Computed values

When a C–O defect pair (C$_{\mathrm{N}}$–O$_{\mathrm{N}}$) in h-BN (at the measured lattice, charge +1, spin 1/2, about Cs symmetry) is calculated with DD-PBE0 on HSE06 geometries, the net spin magnetization summed over all B sites is 0.14 electrons, the net spin magnetization summed over all C sites is 0.60 electrons, the net spin magnetization summed over all N sites is 0.25 electrons and the net spin magnetization summed over all O sites is 0.01 electrons.